Task: estimate the DD-RSH-CAM + a hydrogenic model with r2SCAN's band mass result for a S substitutional on As in cubic ordered In0.75Al0.25As [P-43m] (alloy with an ordered atomic arrangement) (remark: spin-orbit coupling matters here, and is left out; this method missed its lab check).
Answer: transition level above valence band (+1/0) 1.15 eV and transition level below conduction band (+1/0) 0.00 eV

Q: What does r2SCAN+rVV10 give for the reaction Si2H6(g) + H* → SiH3* + SiH4(g) (exchange with a surface group; the molecule's Si atom gives one of its own H atoms to the leaving group, and takes the surface's) at a surface Si atom on Si(001)-(2×1):H at an in-plane strain of −1.5% (2.29 nm² surface cell) (remark: not checked against measurements)?
A: The adsorption energy before reaction (negative if bound) is -0.32 eV, the reaction energy (from the separated reactants to the separated products) is -0.29 eV, the reaction energy (from the separated reactants to the adsorbed products, before desorption) is -0.43 eV and the desorption energy of the gaseous product is 0.15 eV.

Q: What does HSE06 give for PtTe2 [P-3m1] (r2SCAN structure) (remark: without dispersion, so weakly bound layers or chains may lie too far apart)?
A: The mean Fermi velocity is 6.43 ×10⁵ m/s.

Q: What does r2SCAN + one-dimensional multiphonon theory with HSE06 coupling give for a Hg substitutional on Ga in monoclinic Ga2O3 (gallium site having 6 oxygen neighbours, mean distance 2.00 Å, excess of spin-up over spin-down worth 1 μB at charge 0 and 0 μB at charge -1) (remark: depends on where the coupling is taken; such values missed their lab check badly, and real capture can be far faster)?
A: The direct multiphonon capture cross-section at 300 K (electron capture at charge 0) is 2.7e-18 cm².

Task: estimate the a collision-limit estimate on ωB97M(2)//PBE0-D3(BJ) with Lindemann falloff result for the gas-phase reaction CH4 → CH3 + H (remark: not checked against measurements).
Answer: log10 of an upper bound on the rate constant in s⁻¹ (300 °C, in 100 Pa of N2) -27.0

Task: estimate the harmonic transition-state theory on rev-vdW-DF2 result for *SiHCl2 → *SiHCl + *Cl over Cu(111) (remark: this method missed its lab check on barriers).
Answer: log10 of the forward rate constant in s⁻¹ (200 °C) 10.2, log10 of the forward rate constant in s⁻¹ (300 °C) 10.7, log10 of the forward rate constant in s⁻¹ (400 °C) 11.1 and log10 of the backward rate constant in s⁻¹ (300 °C, per site at unit coverages) 10.5

Task: estimate the PBEsol on HSE06 geometries result for an O–Mg defect pair (O_N–Mg_Si) in beta-N4Si3 [P63/m] (charge 0, spin 1/2, on the N site with 3 Si at a mean 1.74 Å, about C1 symmetry, nucleus: Si with 4 N at 1.73 to 1.74 Å, 3.34 Å from the atom with the most spin).
Answer: net spin on the atom (in its Voronoi cell) 0.001 electrons

Task: estimate the harmonic transition-state theory on rev-vdW-DF2 result for HCl(ads) → Cl(ads) + H(ads) on Mo(110) at 8.0 nm⁻² N precoverage (surface cell area 1.12 nm²) (remark: this method missed its lab check on clean surfaces' barriers; any barrier to entering the layer is left out).
Answer: log10 of the reaction probability per collision from the gas (300 °C, if the layer doesn't block it) -4.3

Task: estimate the r2SCAN with spin–orbit coupling result for CsCl-type Mg0.5Hg0.5 (r2SCAN-relaxed structure).
Answer: ballistic conductance per area (across the (001) plane) 0.789 ×10¹⁵ S/m², ballistic conductance per area (across the (110) plane) 0.860 ×10¹⁵ S/m² and ballistic conductance per area (across the (111) plane) 0.900 ×10¹⁵ S/m²

Q: What does LDA give for θ-CuAl2 symmetric tilt grain boundary (112)[1-10] with substitutional Mn on Cu sites (GB solute coverage = 1.21 atoms nm⁻²) (remark: may include another fault beside the boundary; a lower structure may exist; the functionals differ on the solute's moment)?
A: The magnetic moment of the Mn solute is 0.00 μB.

Q: What does r²SCAN give for an O atom (bonded to 2 In and 1 Ga; 2.69 Å from the defect) at an O vacancy holding one H (charge +1; as H on metal; the missing O was bonded to 1 In, 1 Ga and 2 Zn; nearest metals Ga at 1.9 Å, Zn at 2.0 Å, In at 2.3 Å, Zn at 2.6 Å and Ga at 3.5 Å) in a-InGaZnO4 at a low density of 5.53 g/cm³ (remark: such values missed their lab check; a learned potential made the glass)?
A: The quadrupole coupling C_Q of ¹⁷O is 4.57 MHz and the field-gradient asymmetry η is 0.52.

Task: estimate the HSE06 result for a H–As defect pair (H_i–As_Si) in 4H-CSi [P63mc] (ground-state configuration in each charge state) (remark: the pair may not be bound; not checked against measurements).
Answer: change in formation energy at a hydrostatic volume change of -1.5% (charge +2, Fermi level at the valence band top) 91 meV, change in formation energy at a hydrostatic volume change of +1.5% (charge +2, Fermi level at the valence band top) -89 meV, change in formation energy at -2% biaxial strain in the (001) plane (charge +2, Fermi level at the valence band top) 358 meV, change in formation energy at +2% biaxial strain in the (001) plane (charge +2, Fermi level at the valence band top) -36 meV, change in formation energy at -1% strain under uniaxial stress along [100] in the most favourable orientation (charge +2, Fermi level at the valence band top) 151 meV and change in formation energy at +1% strain under uniaxial stress along [100] in the most favourable orientation (charge +2, Fermi level at the valence band top) -4 meV

Q: What does harmonic transition-state theory on r2SCAN+rVV10//rev-vdW-DF2 give for the elementary step CH2CHO* + O* → CH2CO* + OH* on Ir(111) (remark: the same calculation in rev-vdW-DF2 missed its lab check on barriers; a lower path, on which other bonds change too, may exist)?
A: The log10 of the forward rate constant in s⁻¹ (200 °C, per site at unit coverages) is -2.0, the log10 of the forward rate constant in s⁻¹ (300 °C, per site at unit coverages) is 0.6, the log10 of the forward rate constant in s⁻¹ (400 °C, per site at unit coverages) is 2.5 and the log10 of the backward rate constant in s⁻¹ (300 °C, per site at unit coverages) is -0.5.

Q: What does PBEsol ΔSCF on r2SCAN+rVV10 geometries give for a C atom (in C2H5; bonded to 3 H and C) of reacted AlEt3 (split into C4H10Al (on O) and C2H5 (on Si)) on non-crystalline SiO2 carrying 4.1 OH per nm² of surface (adsorbate coverage of 0.69 per nm²) (remark: its lab check passed, but had no case like this; one small patch, and a learned potential made the glass; the surface is metastable, as it has a lower form; other products may be lower)?
A: The core-level C 1s binding energy (from the vacuum level of the adsorbate-free surface, calibrated to one measured line) is 289.72 eV.

Task: estimate the rev-vdW-DF2 result for F-adsorbed RuSi(110) (CsCl-type, mixed Ru/Si termination) (surface cell area 0.97 nm²) (remark: the surface itself rearranges; may be far too high, as forms that rebuild the surface were set aside).
Answer: work function (16.5 per nm²) 6.89 eV and mean Bader charge per adsorbate (16.5 per nm²) -0.84 e

Task: estimate the r2SCAN+rVV10 with PBEsol's Born charges and ε∞ result for Ba-doped rock-salt MgO (2 Ba replacing Mg in 16 formula units) (one quasi-random cell, stress-free, space group Fmm2, pseudocubic axes a ≤ b ≤ c, single domain at 0 K and fixed strain) (remark: not checked against measurements; the rock-salt cell is partly reconstructed; r2SCAN+rVV10 misses the rise in permittivity seen in real (Be,Mg)O films).
Answer: permittivity between fields of ±1 MV/cm (along c) 12.4, polarization induced by 1 MV/cm (along c, in the stiffer sense) 1.00 μC/cm², energy density stored at 1 MV/cm (along c, in the stiffer sense) 0.49 J/cm³, polarization induced by 1 MV/cm (along c, in the softer sense) 1.02 μC/cm² and energy density stored at 1 MV/cm (along c, in the softer sense) 0.52 J/cm³

Q: What does r2SCAN with semicore states give for an O atom (bonded to 2 In and 2 Zn at 2.04 to 2.21 Å) in In-Ga-Zn oxide (amorphous, 2:1:1 metal atomic ratio) (pristine structure from quench run 6) (remark: such values missed their lab check; a learned potential made the glass; the sign means little, as η is near 1)?
A: The quadrupole coupling C_Q of ¹⁷O is 1.18 MHz.

Q: What does ωB97M-V//ωB97X-D3(BJ) give for the gas-phase electron-impact dissociative ionization e + WI2 → WI⁺ + I + 2e (remark: not checked against measurements; includes a large, rough spin-orbit shift)?
A: The thermochemical threshold energy at 0 K is 10.75 eV.

Q: What does LAK on r2SCAN geometries give for an O vacancy holding one H (charge 0; as H on metal; the missing O was bonded to 3 Ga; nearest metals Ga at 1.7 Å, Ga at 1.8 Å, Ga at 2.2 Å, Ga at 3.4 Å and Ga at 3.5 Å) in amorphous In-Ga oxide (In:Ga = 1:5) (remark: not checked against measurements; a learned potential made the glass; it may ionize in a larger cell; this form is never the stable one in HSE06)?
A: The standard deviation of the whole ESR pattern from In, Ga and H hyperfine splittings is 339.4 mT, the standard deviation of the whole ESR pattern from In, Ga and H hyperfine splittings (without the nucleus that adds most) is 34.6 mT and the participation ratio of the spin (as a share of a cell of about 180 atoms) is 0.045.

Task: estimate the r2SCAN with HSE06 band edges + a hydrogenic model with r2SCAN's band mass result for interstitial Co in beta-MoSi2 [P6222] (remark: an unsure finite-size correction; a lower state may be missing; less sure for a partly filled d or f shell; this method missed its lab check).
Answer: transition level above valence band (0/-1) 0.00 eV and transition level below conduction band (0/-1) 0.54 eV

Q: What does LDA give for Be-doped wurtzite ZnO with Be on 50% of cation sites (0 GPa, Zn24Be24O48 quasirandom supercell, single configuration) (remark: not checked against measurements)?
A: The lattice constant a is 2.929 Å and the lattice constant c is 4.741 Å.

Q: What does transition-state theory on HSE06-D3(BJ)//r2SCAN+rVV10 give for the reaction [C2H3O2]* + MoO2Cl2 → Cl* + [C2H3O2]MoO2Cl* at a full inhibitor layer of acetic acid (bound by AcOH + OH* → C2H3O2* + H2O; 4.5 per nm²), less one molecule per cell, on hydroxylated m-ZrO2(-111) surface (4.5 bridging OH/nm²) (1.33 nm² surface unit cell, gas-phase pressure of 10 Pa) (remark: not checked against measurements; from a constrained structure, not a true saddle; in the adsorbed product the ligand only bridges to the surface; the constraint may raise the top; the product can fall back, so it assumes a further step that takes 1 s; with estimated vibrations)?
A: The log10 of the net rate per site in s⁻¹, ignoring competing reactions (250 °C) is -13.0, the log10 of the net rate per site in s⁻¹, ignoring competing reactions (400 °C) is -10.1 and the log10 of the net rate per site in s⁻¹, ignoring competing reactions (550 °C) is -9.9.

Q: What does PBE0-D3(BJ)//ωB97X-D3(BJ) give for the gas-phase dissociative ionization e⁻ + Ge(OH)(dmamp) → Ge(dmamp)⁺ + OH + 2 e⁻ (dmamp: 1-dimethylamino-2-methyl-2-propoxo) (remark: not checked against measurements)?
A: The thermochemical threshold energy at 0 K is 9.46 eV.

Q: What does PBE0-D3(BJ)//ωB97X-D3(BJ) give for the gas-phase electron-impact dissociative ionization e + SnF2(OH)2 → SnF(OH)2⁺ + F + 2e (remark: not checked against measurements)?
A: The thermochemical threshold energy at 0 K is 13.25 eV.

Q: What does PBEsol give for the band of the Si-H stretch of SiH3 bonded to Si (one mode per cell) at the reacting site after the step SiH4(g) → SiH3* + H* (at the two atoms of one dimer (bare Si and bare Si)) on clean Si0.25Ge0.75(001)-2×1 (2.5 nm² cell) (remark: the product may have lower forms)?
A: The harmonic wavenumber is 2142 cm-1.

Q: What does DD-PBE0 on HSE06 geometries give for a N-on-Al antisite defect in wurtzite AlN [P63mc] (charge -1, spin 1/2, about Cs symmetry, nucleus: N with 2 N at 1.45 Å, part of the defect and with the most spin)?
A: The isotropic ¹⁴N hyperfine coupling a is 53.8 MHz, the axial ¹⁴N hyperfine coupling b (A∥ = a + 2b) is 37.4 MHz, the quadrupole coupling eQVzz/h of ¹⁴N is 4.58 MHz and the net spin on the atom (in its Voronoi cell) is 0.637 electrons.

Task: estimate the RPBE ΔSCF on r2SCAN+rVV10 geometries result for an N atom (bonded to 3 C) of intact adsorbed NEt3 on O(2×2)/Ru(0001) surface with hcp-site O at 1/4 ML coverage (adsorbate coverage of 0.99 per nm²) (remark: its lab check passed, but had no case like this).
Answer: core-level N 1s binding energy (from the Fermi level, calibrated to one measured line) 398.73 eV

Task: estimate the ωB97X-D3(BJ) result for the gas-phase abstraction Ru(C6H6)(chd) + NH2 → Ru(cyclo[CH2CHCHCHCHCH])(C6H6) + NH3 (chd: 1,3-cyclohexadiene).
Answer: reaction entropy at 298 K and 1 bar 4.3 J/(mol K) and zero-point contribution to the reaction enthalpy 3.6 kJ/mol

Task: estimate the r2SCAN+rVV10 result for hydroxylated anatase TiO2(001), with 4.7 terminal OH per nm², after replacing 0.8 OH per nm² by Br (1.28 nm² surface cell) (remark: a rebuilt layer, which a real surface needn't reach; from a provisional projection).
Answer: mean Br-Ti ICOHP (added Br bonded to 1 Ti) -3.41 eV and mean Br-Ti bond order ICOBI (added Br bonded to 1 Ti) 0.74

Q: What does rev-vdW-DF2 give for one Y atom on free-standing monolayer 1H-TaS2 with one S vacancy in the upper face (remark: the same calculation in r2SCAN+rVV10 missed its lab check)?
A: The binding energy (at its deepest site, against the free atom, positive if bound) is 5.94 eV, the energy relative to the free atom (at the transition state for passing through) is -2.56 eV, the energy relative to bulk Y (at its deepest site) is -1.71 eV, the energy relative to bulk Y (at the transition state for passing through) is 1.68 eV, the energy relative to an adatom on the pristine sheet (at its deepest site) is 0.72 eV and the energy relative to an adatom on the pristine sheet (at the transition state for passing through) is 4.11 eV.

Q: What does detailed balance with unit sticking on r2SCAN+rVV10//rev-vdW-DF2 give for cyclo[CH(SiH3)CHCHCHCH]/IrSi(011), Si-terminated (axes b < a < c) (remark: the same calculation in rev-vdW-DF2 missed its lab check on binding energies; some starts fell apart, so it may be short-lived)?
A: The log10 of the desorption rate constant in s⁻¹ (200 °C) is -2.6, the log10 of the desorption rate constant in s⁻¹ (300 °C) is 1.1 and the log10 of the desorption rate constant in s⁻¹ (400 °C) is 3.7.

Task: estimate the rev-vdW-DF2//r2SCAN+rVV10 result for the reaction La* + Cl* + Hhfac(g) → La(hfac)* + HCl(g) at a top La atom (originally bonded to 8 Cl) on LaCl3 (10-10) surface (1.96 nm² surface cell) (remark: not checked against measurements).
Answer: reaction energy of the ligand's uptake -0.13 eV